First-principles data

IrO2 (P42/mnm), +2% biaxial strain in the (110) plane; r2SCAN; strain along the (110) plane normal: -1.021 %